Computed values

According to HSE06, the (001) surface of NiSiO3 (C2/c) (9.7 Å film) (remark: doubtful: the cells may differ in a second way, such as a distortion that only some of them made, so their differences needn't come from the stated change) has a conduction band minimum below the vacuum level of 4.0 eV. At the PBEsol level, a 2D sheet of Cl3 In1 shows a conduction band minimum below the vacuum level of 4.2 eV. According to HSEsol, the (100) surface of Na2InGaSe4 (I-4) (16.8 Å film) has a conduction band minimum below the vacuum level of 3.9 eV. At the r2SCAN+rVV10 level, the (11-20) face of Al1 As3 In4 N2 (R3m) (5.9 Å film) shows a conduction band minimum below the vacuum level of 4.6 eV. At the LDA level, the (001) face of Al1 Ga2 In1 O6 (C2/c) (7.8 Å film) shows a conduction band minimum below the vacuum level of 5.4 eV. At the HSE06 level, a 2D sheet of O8 P2 W1 shows a conduction band minimum below the vacuum level of 8.0 eV. At the PBEsol level, the (010) face of Ba2 C1 I2 N2 (C2/m) (11.9 Å film) shows a conduction band minimum below the vacuum level of 1.7 eV. At the r2SCAN level, the (010) surface of MgLa2RhO6 (P21/c) (8.4 Å film) shows a conduction band minimum below the vacuum level of 5.0 eV.